Relaxed structures from a DFT study of OH on Se's site in free-standing monolayer WSe2 (2H) under 2% biaxial compression

They can include metastable forms and reference structures, such as a clean host or a free molecule. Learned potentials proposed many of the starting structures, and made any amorphous part.

A slab (HOSe71W36, net moment 1 μB), relaxed in HSE06:
109
Lattice="19.3288 0 0 -9.6644 16.7392 0 0 0 19" pbc="T T F"
Se -0.069 1.9 7.654
Se 16.061 1.878 7.844
Se -1.649 4.681 7.844
Se 1.617 4.652 7.842
Se -4.752 15.763 7.814
Se 8.054 15.803 7.841
Se 3.222 1.855 7.874
Se 6.446 1.852 7.917
Se 9.661 1.862 7.93
Se 12.867 1.867 7.912
Se 4.834 4.645 7.911
Se 8.048 4.648 7.94
Se 11.259 4.657 7.936
Se 14.468 4.667 7.904
Se 3.226 7.432 7.92
Se 6.443 7.439 7.938
Se 9.657 7.444 7.945
Se 12.872 7.45 7.936
Se -3.237 7.453 7.912
Se -0.003 7.451 7.893
Se -4.835 10.232 7.93
Se -1.606 10.229 7.922
Se 1.619 10.227 7.924
Se 4.839 10.226 7.935
Se 8.055 10.229 7.938
Se 11.274 10.235 7.94
Se -6.435 13.021 7.917
Se -3.206 13.003 7.928
Se 0.011 13.013 7.924
Se 3.227 13.013 7.924
Se 6.451 13.019 7.92
Se 9.67 13.02 7.911
Se -8.049 15.812 7.874
Se -1.589 15.803 7.927
Se 1.614 15.806 7.921
Se 4.821 15.806 7.893
H 1.569 0.954 9.402
W 16.122 0.018 9.541
W -0.067 0.137 9.48
W -1.591 2.778 9.463
W 1.459 2.779 9.48
W -0.008 5.558 9.541
W 9.678 0.001 9.612
W 12.894 0.006 9.595
W 4.819 2.785 9.584
W 8.045 2.779 9.616
W 11.272 2.792 9.615
W 14.497 2.799 9.577
W 3.198 5.546 9.584
W 6.428 5.574 9.617
W 9.656 5.581 9.628
W 12.878 5.584 9.614
W 16.1 5.575 9.578
W -1.611 8.36 9.595
W 1.606 8.355 9.597
W 4.828 8.361 9.618
W 8.048 8.373 9.629
W 11.269 8.376 9.628
W 14.493 8.371 9.615
W -3.216 11.147 9.612
W -6.438 11.172 9.616
W 0.007 11.152 9.61
W 3.227 11.156 9.614
W 6.448 11.168 9.618
W 9.662 11.175 9.617
W -1.596 13.941 9.61
W 1.62 13.947 9.61
W -8.056 13.964 9.584
W -4.816 13.971 9.596
W 4.843 13.96 9.597
W 8.071 13.987 9.583
W -6.275 16.642 9.551
W -3.233 16.714 9.596
O -0.093 1.913 10.526
Se 3.122 1.845 11.203
Se 16.174 1.878 11.218
Se -1.593 4.583 11.218
Se 1.554 4.565 11.238
Se -8.091 15.903 11.203
Se 8.098 15.901 11.238
Se 6.41 1.847 11.282
Se 9.662 1.857 11.302
Se 12.907 1.864 11.282
Se 4.798 4.623 11.282
Se 8.037 4.64 11.304
Se 11.274 4.649 11.305
Se 14.506 4.644 11.277
Se -3.214 7.419 11.282
Se -0.005 7.395 11.262
Se 3.202 7.403 11.282
Se 6.431 7.432 11.308
Se 9.659 7.443 11.315
Se 12.886 7.441 11.305
Se -4.831 10.233 11.302
Se -1.603 10.212 11.292
Se 1.614 10.212 11.292
Se 4.834 10.228 11.301
Se 8.055 10.244 11.308
Se 11.275 10.249 11.304
Se -3.217 13.015 11.286
Se 0.011 13.013 11.297
Se 3.239 13.026 11.292
Se -6.449 13.054 11.282
Se 6.465 13.055 11.282
Se 9.671 13.062 11.281
Se -4.797 15.789 11.346
Se -1.604 15.808 11.286
Se 1.63 15.811 11.292
Se 4.868 15.836 11.261

A slab (HOSe71W36, charge -1), relaxed in r2SCAN+rVV10:
109
Lattice="19.3992 0 0 -9.6996 16.8002 0 0 0 19" pbc="T T F"
Se 0 1.865 7.334
Se 3.217 1.896 7.647
Se 16.183 1.896 7.647
Se -1.634 4.637 7.647
Se 1.635 4.637 7.647
Se -8.116 15.865 7.647
Se 8.117 15.865 7.647
Se 6.464 1.872 7.679
Se 9.7 1.872 7.699
Se 12.936 1.872 7.679
Se 4.867 4.675 7.675
Se 8.087 4.669 7.703
Se 11.313 4.669 7.703
Se 14.533 4.675 7.675
Se -3.237 7.46 7.679
Se 0 7.463 7.658
Se 3.237 7.46 7.679
Se 6.471 7.467 7.703
Se 9.7 7.466 7.71
Se 12.928 7.467 7.703
Se -4.855 10.263 7.699
Se -1.619 10.264 7.689
Se 1.62 10.264 7.689
Se 4.855 10.263 7.699
Se 8.084 10.261 7.703
Se 11.315 10.261 7.703
Se 9.7 13.047 7.675
Se -6.473 13.066 7.68
Se -3.236 13.065 7.689
Se 0 13.066 7.687
Se 3.237 13.065 7.689
Se 6.473 13.066 7.68
Se -4.852 15.867 7.658
Se -1.617 15.869 7.689
Se 1.617 15.869 7.689
Se 4.853 15.867 7.658
W 0 0.213 9.247
W -1.431 2.692 9.247
W 1.431 2.692 9.247
W 3.215 0.01 9.318
W 16.184 0.01 9.318
W 0 5.578 9.318
W 6.449 0.002 9.365
W 9.7 0.001 9.379
W 12.951 0.002 9.365
W 4.847 2.821 9.357
W 8.073 2.795 9.385
W 11.327 2.795 9.385
W 14.553 2.821 9.357
W 3.251 5.585 9.357
W 6.465 5.598 9.387
W 9.7 5.598 9.397
W 12.935 5.598 9.387
W 16.149 5.585 9.357
W -4.841 8.392 9.385
W -1.61 8.382 9.365
W 1.611 8.382 9.365
W 4.842 8.392 9.385
W 8.082 8.4 9.397
W 11.317 8.4 9.397
W -6.468 11.21 9.385
W -3.235 11.198 9.379
W 0 11.197 9.374
W 3.236 11.198 9.379
W 6.469 11.21 9.385
W 9.7 11.202 9.387
W -4.861 14.013 9.365
W -1.618 14 9.375
W 1.619 14 9.375
W 4.862 14.013 9.365
W 8.104 13.991 9.357
W 11.296 13.991 9.357
O 0 1.865 10.672
Se 3.125 1.88 10.989
Se 16.275 1.88 10.989
Se -1.574 4.565 10.989
Se 1.575 4.565 10.989
Se 0 7.417 11.039
Se -4.892 15.89 11.039
Se 4.892 15.89 11.039
Se -8.149 15.953 10.989
Se 8.149 15.953 10.989
Se 6.433 1.863 11.062
Se 9.7 1.864 11.07
Se 12.966 1.863 11.062
Se 4.837 4.658 11.066
Se 8.077 4.66 11.079
Se 11.323 4.66 11.079
Se 14.563 4.658 11.066
Se -3.214 7.438 11.061
Se 3.215 7.438 11.062
Se 6.459 7.463 11.079
Se 9.7 7.466 11.086
Se 12.941 7.463 11.079
Se -4.848 10.267 11.07
Se -1.614 10.252 11.058
Se 1.615 10.252 11.058
Se 4.849 10.267 11.07
Se 8.082 10.274 11.079
Se 11.318 10.274 11.079
Se -6.481 13.096 11.061
Se -3.244 13.075 11.058
Se 0 13.066 11.063
Se 3.245 13.075 11.058
Se 6.481 13.096 11.062
Se 9.7 13.081 11.066
Se -1.63 15.871 11.058
Se 1.63 15.871 11.058
H 0 1.866 11.666

A slab (HOSe71W36, charge -1), relaxed in r2SCAN+rVV10:
109
Lattice="19.3992 0 0 -9.6996 16.8002 0 0 0 19" pbc="T T F"
Se -0.063 1.902 7.587
Se -4.78 15.825 7.635
Se 3.239 1.834 7.823
Se 16.125 1.88 7.784
Se -1.65 4.694 7.784
Se 1.632 4.659 7.783
Se 14.525 4.68 7.846
Se 0.002 7.473 7.835
Se -8.053 15.876 7.823
Se 4.844 15.86 7.835
Se 8.096 15.855 7.783
Se 6.47 1.844 7.856
Se 9.701 1.865 7.868
Se 12.917 1.869 7.854
Se 4.856 4.645 7.852
Se 8.076 4.653 7.884
Se 11.304 4.67 7.878
Se -3.244 7.477 7.854
Se 3.242 7.452 7.863
Se 6.471 7.46 7.881
Se 9.697 7.467 7.889
Se 12.923 7.474 7.878
Se -4.849 10.264 7.868
Se -1.61 10.267 7.86
Se 1.627 10.262 7.868
Se 4.861 10.259 7.878
Se 8.089 10.264 7.881
Se 11.323 10.277 7.884
Se -6.447 13.073 7.856
Se -3.238 13.066 7.889
Se 0.007 13.061 7.862
Se 3.241 13.058 7.868
Se 6.483 13.065 7.863
Se 9.72 13.07 7.852
Se -1.62 15.871 7.889
Se 1.619 15.859 7.859
W -0.053 0.14 9.422
H 1.572 0.958 9.365
W -1.59 2.783 9.404
W 1.468 2.774 9.422
W 12.943 -0.002 9.539
W 16.19 0.014 9.484
W 4.837 2.781 9.53
W 14.555 2.805 9.522
W -0.002 5.57 9.484
W 3.218 5.557 9.529
W 16.164 5.591 9.522
W -1.611 8.39 9.539
W 1.617 8.381 9.542
W -8.074 14.019 9.53
W 4.866 14.008 9.542
W 8.111 14.033 9.529
W -4.853 14.13 9.54
W -6.208 16.65 9.5
W -3.351 16.735 9.539
W 9.727 0.01 9.558
W 8.089 2.777 9.562
W 11.317 2.799 9.56
W 6.45 5.587 9.563
W 9.692 5.596 9.573
W 12.93 5.601 9.559
W -4.849 8.399 9.56
W 4.849 8.387 9.563
W 8.082 8.399 9.575
W 11.315 8.406 9.573
W -6.445 11.204 9.562
W -3.23 11.171 9.558
W 0.007 11.195 9.555
W 3.243 11.193 9.559
W 6.476 11.205 9.563
W 9.702 11.219 9.563
W -1.599 13.989 9.554
W 1.624 13.994 9.555
O -0.092 1.919 10.478
Se 3.135 1.826 11.145
Se -8.098 15.97 11.145
Se 6.434 1.84 11.235
Se 12.959 1.866 11.23
Se 16.241 1.88 11.164
Se -1.591 4.593 11.164
Se 1.567 4.568 11.184
Se 4.82 4.624 11.232
Se 14.565 4.657 11.225
Se -3.22 7.443 11.23
Se -0.001 7.416 11.208
Se 3.218 7.422 11.23
Se -1.606 10.249 11.243
Se 1.621 10.246 11.238
Se 4.856 10.262 11.249
Se -6.461 13.106 11.235
Se -3.25 13.077 11.215
Se 0.007 13.061 11.249
Se 3.252 13.071 11.238
Se 6.496 13.1 11.23
Se 9.72 13.112 11.232
Se -1.635 15.875 11.214
Se 1.636 15.864 11.243
Se 4.892 15.891 11.207
Se 8.142 15.957 11.184
Se 9.704 1.861 11.255
Se 8.065 4.645 11.251
Se 11.319 4.661 11.254
Se 6.458 7.453 11.257
Se 9.698 7.466 11.262
Se 12.938 7.465 11.254
Se -4.844 10.265 11.255
Se 8.089 10.279 11.257
Se 11.325 10.291 11.251
Se -4.828 15.852 11.413

A slab (HOSe71W36, charge -1), relaxed in r2SCAN+rVV10:
109
Lattice="19.3992 0 0 -9.6996 16.8002 0 0 0 19" pbc="T T F"
Se -0.013 1.855 7.178
Se 6.446 13.046 7.345
Se 9.709 13.044 7.338
Se 8.087 15.884 7.335
Se 3.228 1.88 7.354
Se 6.466 1.87 7.41
Se 9.704 1.867 7.429
Se 12.937 1.865 7.418
Se 16.164 1.852 7.396
Se -1.634 4.655 7.362
Se 1.623 4.658 7.358
Se 4.854 4.668 7.401
Se 8.086 4.664 7.425
Se 11.317 4.663 7.43
Se 14.543 4.671 7.402
Se -3.236 7.461 7.409
Se -0.003 7.47 7.387
Se 3.233 7.46 7.404
Se 6.466 7.461 7.415
Se 9.701 7.46 7.421
Se 12.932 7.465 7.422
Se -4.849 10.263 7.413
Se -1.617 10.267 7.412
Se 1.616 10.267 7.408
Se 4.845 10.257 7.403
Se 8.082 10.255 7.398
Se 11.322 10.257 7.401
Se -6.469 13.068 7.392
Se -3.229 13.065 7.41
Se 0.002 13.068 7.416
Se 3.234 13.074 7.409
Se -8.101 15.866 7.35
Se -4.844 15.863 7.383
Se -1.607 15.868 7.418
Se 1.633 15.869 7.427
Se 4.873 15.881 7.415
W 3.215 0.011 9.039
W -0.028 0.094 9.003
W 1.523 2.746 8.984
W -1.531 2.756 8.998
W -0.003 5.579 9.048
W 8.076 14.01 8.962
W 11.283 14.014 9.049
W 6.456 0 9.091
W 9.706 -0.001 9.112
W 12.956 0.007 9.11
W 4.822 2.798 9.079
W 8.075 2.797 9.111
W 11.326 2.796 9.116
W 14.562 2.814 9.085
W 3.22 5.578 9.078
W 6.46 5.596 9.105
W 9.7 5.599 9.116
W 12.941 5.6 9.11
W 16.175 5.58 9.085
W -4.846 8.397 9.105
W -1.614 8.39 9.091
W 1.613 8.389 9.088
W 4.845 8.395 9.098
W 8.081 8.398 9.101
W 11.315 8.405 9.107
W -6.471 11.207 9.09
W -3.235 11.2 9.101
W 0.001 11.198 9.101
W 3.236 11.2 9.093
W 6.466 11.209 9.074
W 9.702 11.209 9.069
W -4.857 14.005 9.083
W -1.618 13.999 9.104
W 1.62 13.998 9.106
W 4.88 13.994 9.075
W 6.554 16.796 9.123
O -0.003 1.874 10.041
Se 3.131 1.867 10.726
Se 16.252 1.904 10.75
Se -1.572 4.587 10.738
Se 1.573 4.579 10.727
Se 6.525 13.116 10.743
Se 9.652 13.124 10.725
Se -8.129 15.935 10.715
Se 6.431 1.864 10.781
Se 9.7 1.865 10.801
Se 12.969 1.871 10.796
Se 4.824 4.652 10.777
Se 8.074 4.664 10.799
Se 11.323 4.666 10.801
Se 14.569 4.664 10.79
Se -3.22 7.444 10.781
Se 0.001 7.429 10.764
Se 3.22 7.442 10.776
Se 6.46 7.467 10.791
Se 9.696 7.474 10.798
Se 12.935 7.471 10.796
Se -4.857 10.273 10.786
Se -1.616 10.256 10.785
Se 1.622 10.257 10.781
Se 4.86 10.277 10.778
Se 8.085 10.286 10.765
Se 11.304 10.291 10.781
Se -6.504 13.097 10.758
Se -3.248 13.072 10.785
Se 0 13.063 10.795
Se 3.262 13.072 10.776
Se -4.888 15.881 10.757
Se -1.628 15.869 10.788
Se 1.635 15.866 10.795
Se 4.896 15.865 10.781
Se 8.209 16.126 10.944
H 18.095 0.665 11.822

A slab (HOSe71W36, charge -1, net moment 2 μB), relaxed in r2SCAN+rVV10:
109
Lattice="19.3992 0 0 -9.6996 16.8002 0 0 0 19" pbc="T T F"
Se -0.031 1.883 7.646
Se 1.626 4.675 7.827
Se -4.797 15.836 7.821
Se 8.079 15.853 7.825
Se 3.239 1.879 7.877
Se 6.468 1.868 7.922
Se 9.699 1.868 7.938
Se 12.922 1.868 7.92
Se 16.145 1.878 7.855
Se -1.638 4.678 7.855
Se 4.858 4.665 7.919
Se 8.077 4.666 7.948
Se 11.307 4.67 7.946
Se 14.535 4.674 7.918
Se -3.24 7.474 7.92
Se 0.001 7.47 7.903
Se 3.237 7.454 7.932
Se 6.468 7.467 7.948
Se 12.925 7.472 7.946
Se -4.852 10.265 7.938
Se -1.616 10.267 7.925
Se 1.622 10.264 7.933
Se 4.856 10.262 7.945
Se 8.082 10.264 7.948
Se 11.313 10.271 7.948
Se -6.468 13.064 7.922
Se -3.231 13.059 7.935
Se 0.006 13.062 7.932
Se 3.238 13.062 7.933
Se 6.479 13.069 7.933
Se 9.704 13.059 7.918
Se -8.091 15.855 7.877
Se -1.61 15.867 7.935
Se 1.616 15.865 7.925
Se 4.847 15.863 7.904
Se 9.696 7.468 7.956
H 1.586 0.952 9.424
W 19.31 0.086 9.499
W -1.562 2.767 9.476
W 1.496 2.83 9.499
W 9.71 0.001 9.622
W 12.94 -0.001 9.606
W 16.201 0.008 9.554
W 4.838 2.802 9.598
W 8.077 2.791 9.628
W 11.319 2.799 9.626
W 14.564 2.796 9.591
W -3.224 5.588 9.591
W 0.009 5.565 9.554
W 3.203 5.557 9.599
W 6.454 5.598 9.631
W 9.693 5.596 9.64
W 12.934 5.599 9.626
W -4.848 8.397 9.626
W -1.613 8.393 9.606
W 1.611 8.386 9.61
W 4.847 8.392 9.632
W 8.08 8.401 9.643
W 11.315 8.407 9.64
W -6.462 11.208 9.627
W -3.23 11.19 9.622
W -0.001 11.191 9.62
W 3.237 11.197 9.626
W 6.471 11.205 9.632
W 9.694 11.21 9.631
W -4.853 14.037 9.604
W -1.611 13.996 9.618
W 1.623 14.004 9.62
W 4.859 14.01 9.61
W 8.105 14.048 9.599
W 11.307 14.007 9.598
W -6.339 16.726 9.558
W -3.267 16.783 9.604
O -0.056 1.897 10.537
Se 3.142 1.86 11.23
Se 16.254 1.877 11.235
Se -1.583 4.584 11.235
Se -8.123 15.948 11.23
Se 6.434 1.858 11.3
Se 9.701 1.861 11.316
Se 12.961 1.864 11.298
Se 1.565 4.593 11.284
Se 4.821 4.643 11.301
Se 8.067 4.655 11.322
Se 11.322 4.66 11.319
Se 14.574 4.652 11.289
Se -3.217 7.442 11.297
Se -0.003 7.417 11.276
Se 3.213 7.428 11.297
Se 6.456 7.46 11.326
Se 9.698 7.467 11.33
Se 12.94 7.464 11.319
Se -4.845 10.267 11.315
Se -1.613 10.252 11.308
Se 1.615 10.25 11.305
Se 4.85 10.266 11.317
Se 8.082 10.278 11.326
Se 11.318 10.285 11.322
Se -6.477 13.098 11.301
Se -3.242 13.071 11.295
Se 0.004 13.063 11.307
Se 3.246 13.075 11.305
Se 6.49 13.103 11.297
Se 9.705 13.102 11.302
Se -1.626 15.871 11.295
Se 1.631 15.87 11.308
Se 4.891 15.892 11.276
Se 8.12 15.947 11.286
Se -4.843 15.862 11.354

A slab (HOSe71W36, charge -1), relaxed in HSE06:
109
Lattice="19.3288 0 0 -9.6644 16.7392 0 0 0 19" pbc="T T F"
Se -0.079 1.905 7.599
Se -4.746 15.759 7.649
Se 3.212 1.823 7.839
Se 16.055 1.878 7.79
Se 1.618 4.646 7.787
Se -1.652 4.686 7.79
Se -0.002 7.45 7.84
Se -8.026 15.836 7.839
Se 4.822 15.805 7.841
Se 8.06 15.805 7.787
Se 6.441 1.838 7.86
Se 9.662 1.86 7.873
Se 12.864 1.865 7.861
Se 4.833 4.628 7.855
Se 8.042 4.637 7.889
Se 11.257 4.656 7.883
Se 14.465 4.668 7.852
Se 3.227 7.425 7.868
Se 6.444 7.434 7.884
Se 9.658 7.443 7.892
Se -3.237 7.455 7.86
Se 12.871 7.452 7.883
Se -4.833 10.231 7.872
Se -1.604 10.231 7.866
Se 1.62 10.226 7.872
Se 4.842 10.224 7.881
Se 8.059 10.231 7.884
Se 11.28 10.245 7.889
Se -6.425 13.032 7.86
Se -3.218 13.015 7.891
Se 0.012 13.013 7.867
Se 3.229 13.013 7.872
Se 6.458 13.022 7.868
Se 9.684 13.03 7.855
Se -1.605 15.809 7.891
Se 1.613 15.803 7.866
W -0.069 0.15 9.427
H 1.545 0.968 9.358
W -1.6 2.783 9.408
W 1.446 2.775 9.427
W 12.893 0.002 9.542
W 16.123 0.018 9.488
W 4.813 2.773 9.53
W 14.494 2.799 9.525
W 3.2 5.537 9.529
W -0.007 5.557 9.487
W 16.098 5.577 9.524
W -1.609 8.362 9.541
W 1.608 8.352 9.543
W -8.049 13.974 9.53
W 4.846 13.96 9.543
W 8.08 13.989 9.53
W -4.823 14.061 9.54
W -6.169 16.581 9.501
W -3.315 16.676 9.54
W 9.689 0.01 9.559
W 8.054 2.766 9.562
W 11.27 2.792 9.562
W 6.422 5.567 9.562
W 9.652 5.579 9.574
W 12.876 5.585 9.56
W 4.829 8.358 9.563
W 8.049 8.372 9.574
W 11.269 8.381 9.573
W 14.492 8.373 9.561
W -3.217 11.133 9.559
W -6.422 11.171 9.561
W 0.008 11.155 9.556
W 3.231 11.154 9.56
W 6.451 11.168 9.563
W 9.664 11.184 9.562
W -1.588 13.936 9.556
W 1.619 13.944 9.557
O -0.11 1.923 10.476
Se 3.114 1.814 11.131
Se -8.068 15.924 11.13
Se 6.405 1.833 11.231
Se 12.905 1.862 11.228
Se 16.17 1.878 11.164
Se -1.595 4.587 11.164
Se 1.555 4.559 11.186
Se 4.797 4.607 11.228
Se 8.03 4.629 11.246
Se 14.504 4.646 11.223
Se -3.214 7.422 11.227
Se -0.004 7.394 11.207
Se 3.204 7.396 11.225
Se -1.601 10.214 11.24
Se 1.616 10.21 11.236
Se 4.838 10.226 11.245
Se 11.281 10.26 11.246
Se -3.231 13.026 11.215
Se 0.011 13.013 11.247
Se 3.241 13.024 11.236
Se -6.439 13.065 11.231
Se 6.472 13.056 11.226
Se 9.684 13.071 11.228
Se -1.622 15.814 11.214
Se 1.629 15.808 11.241
Se 4.87 15.835 11.207
Se 8.104 15.903 11.186
Se 9.663 1.856 11.252
Se 11.271 4.649 11.251
Se 6.431 7.427 11.252
Se 9.658 7.443 11.258
Se 12.885 7.444 11.251
Se -4.829 10.233 11.252
Se 8.059 10.246 11.252
Se -4.794 15.787 11.401

A slab (HOSe71W36, charge -1, net moment 2 μB), relaxed in HSE06:
109
Lattice="19.3288 0 0 -9.6644 16.7392 0 0 0 19" pbc="T T F"
Se -0.029 1.876 7.653
Se 1.618 4.663 7.825
Se -4.77 15.774 7.818
Se 8.043 15.795 7.822
Se 3.22 1.869 7.888
Se 6.442 1.86 7.923
Se 9.663 1.863 7.935
Se 12.876 1.863 7.918
Se 16.085 1.871 7.857
Se 4.836 4.649 7.919
Se 8.048 4.65 7.947
Se -1.632 4.662 7.857
Se 11.265 4.654 7.942
Se 14.481 4.658 7.915
Se -3.23 7.446 7.918
Se -0.001 7.447 7.902
Se 3.225 7.43 7.931
Se 6.443 7.441 7.945
Se 12.877 7.446 7.941
Se -4.836 10.229 7.935
Se -1.609 10.23 7.924
Se 1.616 10.228 7.929
Se 4.837 10.226 7.941
Se 8.053 10.228 7.945
Se 11.272 10.235 7.947
Se -6.444 13.022 7.923
Se -3.215 13.009 7.932
Se 0.007 13.015 7.928
Se 3.225 13.014 7.929
Se 6.453 13.02 7.932
Se 9.667 13.017 7.918
Se -8.064 15.811 7.891
Se -1.599 15.808 7.932
Se 1.611 15.807 7.924
Se 4.825 15.806 7.903
Se 9.66 7.442 7.952
H 1.547 0.981 9.413
W 19.218 0.076 9.504
W -1.56 2.76 9.475
W 1.491 2.84 9.503
W 9.675 0.002 9.615
W 12.892 0.002 9.6
W 16.134 0.005 9.552
W 4.821 2.794 9.594
W 8.047 2.781 9.621
W 11.278 2.79 9.619
W 14.508 2.79 9.585
W 3.19 5.543 9.594
W -3.216 5.569 9.585
W 0.007 5.553 9.552
W 6.429 5.579 9.624
W 9.659 5.579 9.633
W 12.885 5.58 9.619
W -4.831 8.367 9.619
W -1.609 8.363 9.6
W 1.606 8.359 9.604
W 4.829 8.364 9.625
W 8.05 8.372 9.635
W 11.273 8.375 9.633
W -3.218 11.149 9.615
W -6.439 11.17 9.621
W 0.003 11.153 9.613
W 3.224 11.158 9.619
W 6.445 11.164 9.625
W 9.657 11.172 9.624
W -1.602 13.944 9.611
W 1.617 13.949 9.613
W -4.827 13.98 9.599
W 4.838 13.958 9.604
W 8.069 13.996 9.594
W 11.265 13.958 9.594
W -6.296 16.656 9.556
W -3.245 16.719 9.599
O -0.062 1.894 10.524
Se 3.131 1.849 11.216
Se 16.189 1.87 11.226
Se -1.579 4.573 11.226
Se -8.09 15.896 11.214
Se 6.411 1.85 11.289
Se 9.665 1.856 11.304
Se 12.913 1.86 11.287
Se 1.561 4.591 11.285
Se 4.802 4.629 11.291
Se 8.039 4.64 11.309
Se 11.28 4.645 11.309
Se 14.517 4.638 11.28
Se -3.208 7.416 11.287
Se -0.005 7.397 11.267
Se 3.203 7.406 11.287
Se 6.432 7.435 11.315
Se 9.662 7.441 11.318
Se 12.892 7.438 11.309
Se -4.829 10.231 11.304
Se -1.606 10.215 11.296
Se 1.61 10.215 11.296
Se 4.83 10.23 11.307
Se 8.052 10.242 11.315
Se 11.276 10.248 11.308
Se -3.225 13.021 11.286
Se 0.005 13.016 11.298
Se 3.233 13.026 11.296
Se -6.451 13.053 11.289
Se 6.462 13.052 11.286
Se 9.667 13.057 11.291
Se -4.813 15.798 11.347
Se -1.614 15.812 11.286
Se 1.625 15.812 11.296
Se 4.866 15.834 11.267
Se 8.078 15.88 11.288

A slab (HOSe71W36, charge -2, net moment 1 μB), relaxed in r2SCAN+rVV10:
109
Lattice="19.3992 0 0 -9.6996 16.8002 0 0 0 19" pbc="T T F"
Se -0.056 1.897 7.576
Se -4.786 15.827 7.611
Se 3.234 1.839 7.825
Se 12.919 1.867 7.849
Se 16.129 1.878 7.782
Se 4.858 4.645 7.845
Se -1.646 4.693 7.783
Se 1.63 4.666 7.77
Se 14.529 4.677 7.842
Se 0.003 7.474 7.828
Se -1.61 10.269 7.849
Se 9.721 13.069 7.843
Se -8.058 15.879 7.824
Se 1.619 15.86 7.848
Se 4.844 15.86 7.828
Se 8.09 15.856 7.769
Se 6.474 1.851 7.853
Se 9.704 1.87 7.861
Se 8.073 4.658 7.872
Se 11.305 4.67 7.874
Se 3.24 7.449 7.861
Se -3.24 7.479 7.85
Se 6.468 7.46 7.881
Se 9.699 7.466 7.889
Se 12.924 7.474 7.875
Se -4.851 10.262 7.862
Se 1.626 10.263 7.864
Se 4.861 10.259 7.871
Se 8.088 10.268 7.881
Se 11.319 10.28 7.872
Se -6.451 13.068 7.852
Se -3.248 13.066 7.891
Se 0.006 13.063 7.859
Se 3.24 13.06 7.864
Se 6.486 13.069 7.862
Se -1.625 15.882 7.893
H 1.537 0.978 9.349
W -0.069 0.119 9.422
W -1.583 2.779 9.401
W 1.476 2.798 9.422
W 16.188 0.008 9.481
W 4.838 2.788 9.527
W 14.557 2.804 9.519
W 0.004 5.577 9.482
W 3.214 5.551 9.527
W 16.165 5.591 9.519
W -1.605 8.397 9.535
W 1.611 8.381 9.538
W 0.003 11.193 9.55
W -8.081 14.015 9.526
W -1.602 13.992 9.548
W 1.624 14.001 9.549
W 4.863 14.014 9.538
W 8.118 14.042 9.527
W -4.867 14.148 9.533
W -6.201 16.645 9.493
W -3.376 16.738 9.533
W 3.241 16.793 9.535
W 9.737 0.018 9.552
W 8.099 2.791 9.557
W 11.316 2.799 9.555
W 6.449 5.583 9.559
W 9.687 5.589 9.569
W 12.934 5.598 9.555
W -4.85 8.401 9.556
W 4.846 8.392 9.561
W 8.081 8.4 9.571
W 11.318 8.416 9.569
W -6.452 11.194 9.557
W -3.23 11.162 9.552
W 3.246 11.192 9.555
W 6.47 11.206 9.561
W 9.705 11.223 9.559
O -0.086 1.914 10.473
Se 3.133 1.825 11.135
Se -8.097 15.972 11.136
Se 6.44 1.843 11.229
Se 12.959 1.864 11.226
Se 16.243 1.877 11.161
Se -1.588 4.594 11.16
Se 1.565 4.577 11.193
Se 4.821 4.624 11.233
Se 11.32 4.661 11.249
Se 14.569 4.655 11.221
Se -3.217 7.445 11.226
Se 0 7.419 11.207
Se 3.215 7.422 11.227
Se 12.939 7.466 11.248
Se 1.62 10.248 11.233
Se -1.607 10.252 11.244
Se 4.855 10.263 11.249
Se -6.462 13.102 11.23
Se -3.26 13.079 11.201
Se 0.005 13.064 11.24
Se 3.25 13.073 11.233
Se 6.497 13.104 11.226
Se 9.722 13.112 11.234
Se -1.641 15.886 11.199
Se 1.635 15.866 11.244
Se 4.891 15.891 11.206
Se 8.134 15.957 11.194
Se 9.706 1.864 11.252
Se 8.063 4.648 11.256
Se 6.456 7.453 11.251
Se 9.701 7.465 11.254
Se -4.845 10.263 11.251
Se 8.088 10.283 11.251
Se 11.322 10.293 11.255
Se -4.835 15.855 11.424
